Calculated properties

When CaMnPH (P4/nmm, No. 129) is calculated with r2SCAN, the shear elastic modulus is 41.6 GPa, the E-modulus is 99.7 GPa, the ν is 0.20, the D_calc is 3.34 g/cm^3, the modulus of hydrostatic compression is 52.8 GPa and the A^U is 0.46.
We ran r2SCAN+U on NiSO4 (Cmcm) and found that its shear elastic modulus is 59.0 GPa, its E-modulus is 146 GPa, its ν is 0.24, its D_calc is 4.00 g/cm^3, its modulus of hydrostatic compression is 87.5 GPa and its A^U is 0.42. In the lab, NiSO4 (Cmcm) shows a density of 4.01 g/cm³ (orthorhombic (I), X-ray density, X-ray diffraction).